At the r2SCAN+D3(BJ) level, CuSnO2 (space group P4mm) (remark: doubtful: it relaxed to a cell whose proportions differ from the given one's by over 8%) shows a density of states within about 0.2 eV of the Fermi level of 0.235 states/eV per atom and a mean Fermi velocity of 5.186 10⁵ m/s.